Computed values

formula, space group, method, remark, mixing energy relative to Mn2B and Co2B in the I4/mcm structure [meV/atom]
orthorhombic MnCo3B2, Fmm2, SevenNet-0 (machine-learned potential), doubtful: the cell and its end members may not have kept one structure, 8.352